Computed values

B2GP-PLYP-D3(BJ)//ωB97X-D3(BJ) run on gas-phase ion-pair formation e⁻ + FeCpEt(CO)2 → FeEt(CO)2⁺ + Cp⁻ + e⁻ (remark: not checked against measurements; spin-contaminated) finished: E_th (thermochemical, 0 K) = 9.34 eV
r2SCAN+rVV10 run on MnCl2(10-14) surface, reaction Mn(SCH3)* + Cl* → Mn vacancy + MnCl(SCH3)(g) at a top Mn atom (originally bonded to 5 Cl), 1.58 nm² cell (remark: not checked against measurements) finished: desorption energy of the etching product = 3.17 eV
r2SCAN run on O-site F dopant in a-Ga2O3, at an O site originally bonded to Ga at 1.83 Å, Ga at 1.91 Å, Ga at 1.92 Å (remark: a learned potential made the glass; not checked against measurements; one site in one model) finished: Fermi level, counted upwards from the conduction band minimum, at which the ion takes two electrons and parts into a neutral O vacancy and a distant ion (charge +1) = 0.02 eV
HSE06 ΔSCF run on a-Al2O3/a-In3GaZn2O8 stack, Zn atom (bonded to 2 O at 1.93 to 1.96 Å, 1 Zn at 2.57 Å and 1 Al at 2.64 Å; 1.7 Å from the defect's centre; 0.7 Å into the amorphous In3GaZn2O8 from the interface) at an O vacancy (charge 0; 0.4 Å into the amorphous Al2O3 from the interface) in a stack (remark: atoms' shifts narrowly missed their lab check; one small model of the interface) finished: core-level shift (CLS) of Zn 2p from its mean binding energy inside the pristine (defect-free) amorphous In3GaZn2O8 = 0.77 eV
HSE06 run on cristobalite-like GeSe2 (I-42d), Pt on Ge's site (remark: a lower state may be missing) finished: zero-phonon transition energy for electron capture by the q = 0 defect = 1.45 eV, relaxation energy for electron capture in charge state 0 = 0.26 eV, average vibrational quantum for electron capture by a centre of charge 0 = 23 meV, lower bound on the Huang–Rhys factor S for electron capture in charge state 0 = 11.4, classical electron capture barrier ΔE_b (initial charge 0) = 1.36 eV, luminescence peak if a centre of charge 0 captures an electron radiatively = 1.19 eV
non-spin-polarized r2SCAN+rVV10//rev-vdW-DF2 run on HCOOH* + F* → HCOO* + HF* step on the (100) surface of Ir (remark: the same calculation in rev-vdW-DF2 missed its lab check; these minima needn't be the lowest) finished: forward energy barrier measured from the nearest reactant-side minimum along the reaction path = 0.059 eV, reverse activation energy relative to the adjacent product-side local minimum = 0.021 eV
RPBE//rev-vdW-DF2 run on reaction (Cp)* → cyclo[CCHCHCHCH]* + H* on Si/Ti-terminated C54-TiSi2(131) (axes a < b < c) (remark: not checked against measurements) finished: reaction energy with each species adsorbed separately = 0.32 eV
PBEsol on r2SCAN+rVV10 geometries run on free-standing wurtzite (P6_3mc) AlN(0001) slab with 7 cation layers, 2×2 cell, with 3 × (OH⁻ added on the positive face and H⁺ added on the negative face), doped with 1 In for Al per 33 Å² cell, dopants in the outermost cation layer at the polarization's positive face (remark: not checked against measurements; sensitive to the arrangement of H) finished: E_vac offset change vs. undoped film (P+ face minus P− face) = 0.04 eV
r2SCAN run on NiSi2 (Fm-3m), Os on Ni's site finished: partial charge on osmium from Bader analysis = -1.92 e, atomic magnetic moment of osmium = 0 μB, relaxation volume = 4.7 Å³, d_min(Os-Si) = 2.41 Å
r2SCAN+rVV10 on r2SCAN geometries run on extra Mo in BPSG doped at 3 B and 2 P per 14 Si, charge +1, mean over cells (remark: not checked against measurements; the glass is a bond-switching model; an electronic state is unsure) finished: migration energy barrier to a distance of 10 Å, referenced to the lowest site = 2.29 eV
HSE06 on r2SCAN geometries run on amorphous In2O3, In atom (with a share of the trapped electrons; neighbours O at 2.14, 2.18, 2.19 and 2.24 Å; nearest metal In at 3.04 Å; 4.88 Å from the defect) at interstitial H (charge -1; as a hydroxyl; nearest metals In at 2.3 Å, In at 2.7 Å, In at 2.7 Å, In at 2.8 Å and In at 3.1 Å) (remark: such values missed their lab check, which had only other elements; a learned potential made the glass; it may ionize in a larger cell; metals trap two of the electrons, and in HSE06 such forms are almost never as stable as charge +1; includes a lasting rearrangement of the glass) finished: ¹¹⁵In NQCC (C_Q) = 160 MHz, η_Q = 0.42
PBEsol run on gallium grain-boundary diffusion along the CSL Σ5 (210)[001] symmetric tilt boundary in face-centred cubic rhodium (remark: the same calculation in r2SCAN missed its lab check) finished: E(substitutional Ga) − E(most stable Ga state there) = 0.00 eV, relative energy of the substitutional Ga–vacancy pair on Rh sites, referenced to the most stable Ga state there = 1.26 eV, excess energy of interstitial or interstitialcy Ga over the most favorable Ga state there = 0.66 eV
PBEsol on r2SCAN geometries run on OsAl (Pm-3m, no. 221), point defect Pt_Al, rich limits set by the pure elements or spontaneous vacancies, ignoring other compounds (remark: not checked against measurements) finished: solution energy of Pt under Os-rich conditions, relative to bulk Pt = 0.95 eV, solution energy of Pt under Al-rich conditions, relative to bulk Pt = 1.65 eV
r2SCAN on r2SCAN+rVV10 geometries run on fluorinated m-HfO2(-111) slab with 18.3 F atoms per nm² of surface, F atom (bonded to Mo; F-Mo 1.82 Å; one of 4 alike) of intact adsorbed MoF6, coverage 0.76 per nm² (remark: the surface is metastable, as it has a lower form; a bond of the surface opens; less sure, as electrons probably drifted into a level that the hole pulls down) finished: net Bader charge of the core-ionized fluorine atom, core-hole charge included = 0.07 e, change in adsorbate Bader electron population from the ground state to the core-hole state (overestimates electron transfer) = 0.08
HSE06 run on GaAlSb2 (P-4m2, no. 115), point defect Cd_Al, an ordered alloy (remark: spin-orbit coupling matters here, and is left out; may be too deep; not checked against measurements) finished: acceptor ionization energy (0/-1) = 0.17 eV, (0/-1) defect level below the bottom of the conduction band = 0.92 eV
PBEsol run on Bi_3 on hydroxylated α-Al2O3(0001) (15.3 bridging OH nm⁻²), unreacted with the surface (remark: the same calculation in r2SCAN+rVV10 missed its lab check; the flat form isn't level) finished: energy of the non-flat (heaped or upright) geometry referenced to the flat-lying geometry = 0.45 eV
transition-state theory with Eckart tunneling on PBE0-D3(BJ)//ωB97X-D3(BJ) run on the gas-phase protolysis Ti(CH3O)Cl3 + CH3OH → Ti(CH3O)2Cl2 + HCl (remark: the same calculation in ωB97M-V missed its lab check on rates) finished: log10 of the bimolecular rate constant in cm³/(molecule·s) at 100 °C (high-pressure limit) = -16.5, log10 of the bimolecular rate constant in cm³/(molecule·s) at 200 °C (high-pressure limit) = -16.0, log10 of the bimolecular rate constant in cm³/(molecule·s) at 300 °C (high-pressure limit) = -15.6, log10 of the bimolecular rate constant in cm³/(molecule·s) at 400 °C (high-pressure limit) = -15.4
RPBE//rev-vdW-DF2 run on reaction TiO(CH3CH(CH3)O)3* → Ti(CH3CH(CH3)O)3* + O* on N/Ti-terminated TiN(100) (remark: this method puts whole depositions too far uphill) finished: reaction energy with each species adsorbed separately = 1.11 eV
r2SCAN ΔSCF on r2SCAN+rVV10 geometries run on Cu(111) (clean surface), surface Cu atom (bonded to H and 9 Cu; level with the adsorbate-free surface's top heavy atom; one of 2 alike) beside the adsorbed product of the step C5H5* → C5H4* + H* (earlier: Cp is adsorbed alone), coverage 1.14 per nm² (remark: its lab check passed, but had no case like this; the product may have lower forms) finished: Cu 2p3/2 core-level binding energy (CLBE, Fermi-level reference, aligned to one measured peak) = 932.72 eV, Cu 2p3/2 BE shift from the substrate signal = -0.08 eV, ΔBE_initial(Cu 2p3/2) vs. substrate peak = -0.16 eV, final-state (screening) contribution to the Cu 2p3/2 binding energy shift from the substrate line = 0.08 eV
r2SCAN run on (V_O + 2F) defect near the interface of orthorhombic Hf0.5Zr0.5O2(100) on an amorphous SiO2 layer, 5.7 Å into the amorphous SiO2 from interface 1 (remark: one site in one model; includes a wider rearrangement of the stack; not checked against measurements) finished: binding energy (positive if bound) relative to 2 separate atoms of interstitial F 5.9 Å into the amorphous SiO2 (Fermi level at the VBM of orthorhombic Hf0.5Zr0.5O2) = 6.54 eV, binding energy (positive if bound) relative to 2 separate atoms of interstitial F 5.9 Å into the amorphous SiO2 (Fermi level at mid-gap of orthorhombic Hf0.5Zr0.5O2) = 6.54 eV
HSE06 on r2SCAN geometries run on a-InGaZnO4 (cooling rate 270 K/ps), In atom (neighbours O at 2.05, 2.06, 2.10, 2.21 and 2.22 Å; nearest metal Ga at 3.30 Å; 6.01 Å from the defect) at an O vacancy holding one H (charge 0; as H on metal; the missing O was bonded to 2 In and 1 Ga; nearest metals In at 2.0 Å, In at 2.1 Å, Ga at 2.2 Å, Ga at 3.4 Å and In at 3.5 Å) (remark: not checked against measurements; a learned potential made the glass; the structure isn't a minimum in HSE06; this method's Ga and In couplings were 30 to 70% too small in two measured radicals; the isotropic part lacks core polarization; this form is never the stable one in HSE06) finished: isotropic hyperfine interaction with the indium-115 nucleus = 21.6 MHz, ¹¹⁵In A-tensor principal value (smallest by absolute value) = 18.6 MHz, intermediate-magnitude principal value of the ¹¹⁵In hyperfine tensor = 19.3 MHz, ¹¹⁵In hyperfine interaction along the principal axis of strongest coupling = 27.0 MHz
HSE06 run on Ga7AlAs8 (F-43m, no. 216), point defect K_i, an ordered alloy finished: nearest-neighbour K–Ga distance, charge state +1 = 2.72 Å
r2SCAN+rVV10 run on GaN(0001) with NH2 on three of every four top Ga atoms and NH3 on the fourth, with adsorbed C2H4, coverage 0.95 per nm², intact (remark: the slab has an unscreened polarization field) finished: closest-contact distance between adsorbate C and surface H atoms not bonded to each other = 2.77 Å, largest C-H bond length change, adsorbed minus free molecule = 0.002 Å, largest change in C–C bond distance upon adsorption = 0.001 Å
optB86b-vdW on r2SCAN geometries run on TiSi (Pnma, no. 62), point defect Fe_Ti, rich limits set by the pure elements or spontaneous vacancies, ignoring other compounds (remark: not checked against measurements) finished: solution energy of Fe under Ti-rich conditions, relative to bulk Fe = 2.19 eV, solution energy of Fe under Si-rich conditions, relative to bulk Fe = 0.64 eV
rev-vdW-DF2//r2SCAN+rVV10 run on clean InP(110) surface, neutral Mg atom on In's site, 1.47 nm² cell (remark: r2SCAN+rVV10 missed its lab check) finished: surface segregation energy referenced to layer 6, negative if favored = 0.12 eV, subsurface segregation energy from layer 6 to layer 2, negative if favored = 0.06 eV, total-energy difference E_3rd layer − E_6th layer = 0.01 eV, E_seg(6→4), negative = favourable = -0.01 eV
ωB97M-V/SMD//B3LYP-D4 run on HF/HCl attack on the Si–O bond of Si(NH2)(OH)2–OSiH3 (SiON cluster model) in water, 3 further explicit waters, etchant at 1 mol/L, its parts already together, associative path (remark: this method missed its lab check) finished: relative electronic energy of the pre-reactive complex (separated reactants set to zero) = -101.2 kJ/mol, electronic energy ΔE of the first TS (formation of the silicon-fluorine bond) with the isolated reactants as zero = -87.0 kJ/mol, electronic energy change from the separated reactants to the first intermediate (adduct) = -142.0 kJ/mol, electronic energy of the second transition state (hydrogen transfer) with respect to the isolated reactants = -100.6 kJ/mol, electronic energy of the second reaction intermediate (adduct) measured from the reactants at infinite separation = -108.5 kJ/mol, electronic energy of the third transition state (Si–O bond breaking) with respect to the separated reactants = -94.2 kJ/mol
r2SCAN+rVV10 run on a-SiO2 after densification, one HF molecule, at one cell's bottleneck, in a ring of 9 Si and 9 O atoms, centred 1.9 Å from the nearest atom of the undisturbed glass, closest contact H to O 1.55 Å, at the transition state (remark: the glass is a bond-switching model; a lower path may be missing) finished: highest harmonic normal-mode frequency of the gas species with the glass network fixed = 3300 cm⁻¹, rigid-host harmonic frequency ω of guest mode 2 (in descending order of frequency) = 970 cm⁻¹, guest harm. vib. freq. (3rd highest, glass fixed) = 720 cm⁻¹, harmonic vibrational frequency of the guest's 4th highest mode with the glass atoms frozen = 330 cm⁻¹, harmonic vibrational frequency of the guest's 5th highest mode with the glass atoms frozen = 250 cm⁻¹
harmonic transition-state theory on rev-vdW-DF2 run on bond-breaking step that turns adsorbed SiFCH3 into adsorbed SiCH3 plus fluorine adatom on Si/Ti-terminated Ti5Si3(0001) (remark: this method missed its lab check on barriers; the program warned about an electronic state; the barrier may be too low, as DFT didn't follow the whole path) finished: 200 °C forward rate constant, log10(k/s⁻¹) = 11.6, 300 °C forward rate constant, log10(k/s⁻¹) = 11.8, 400 °C forward rate constant, log10(k/s⁻¹) = 12.0, log10(k_rev/s⁻¹) at 300 °C, per site at unit coverages = 3.7
PBE0-D3(BJ)//ωB97X-D3(BJ) run on gas-phase formation of In(C2H5)3 and Zn(C2H5)Cl from In(C2H5)2Cl and Zn(C2H5)2 via ligand exchange (remark: not checked against measurements) finished: heat of reaction ΔH at 298 K = 5.9 kJ/mol
rev-vdW-DF2 run on HfH(cyclo[CCHCHCHCH])CpCl adsorbed on Hf/N-terminated HfN(100) finished: max. C-C bond length (adsorbate) = 1.46 Å, intramolecular Hf–Cl bond length of the adsorbed species = 2.63 Å, intramolecular Hf–H bond length of the adsorbed species = 1.97 Å
r2SCAN + Kubo-Greenwood on PBEsol geometries run on Ni72Al18N10 in the amorphous state, melt-quenched, begun with parallel moments, atoms at rest, two spin channels in parallel (remark: the same calculation in PBEsol missed its lab check on glasses; spin mixing could raise it; this functional tends to overestimate metals' moments; a learned potential made the glass) finished: residual resistivity ρ_0 = 131 μΩ cm
HSE06 on r2SCAN geometries run on amorphous In-Ga-Zn oxide (In:Ga:Zn = 3:1:2), Zn atom (bonded to 6 O; 3.48 Å from the defect) at an O vacancy holding one H (charge -1; as H on metal; the missing O was bonded to 1 In and 2 Zn; nearest metals Zn at 1.8 Å, In at 1.9 Å, Zn at 1.9 Å, In at 3.1 Å and Ga at 3.5 Å) (remark: such values missed their lab check; a learned potential made the glass; it may ionize in a larger cell; metals trap two of the electrons, and in HSE06 such forms are almost never as stable as charge +1; the sign means little, as η is near 1) finished: zinc-67 quadrupolar coupling C_Q = -9.3 MHz